First-principles data

crystal  case  functional  remark  harmonic frequency [cm⁻¹]
α-cristobalite SiO2(101) with a single-silanol density of 4.9 nm⁻²  band of the symmetric Si-C stretch of CH3 bonded to Si (mixed with the symmetric Si-O stretch of O bonded to two Si; one mode per cell) at the reacting site before the step O-SiMe3* + BCl3 → O-BCl2* + SiMe3Cl (earlier: SiMe3(NMe2) binds at O-H and loses NMe2 as HNMe2), A_cell = 1.6 nm²  rev-vdW-DF2  such values missed their lab check in r2SCAN+rVV10; less sure, as it couples to atoms that were held  579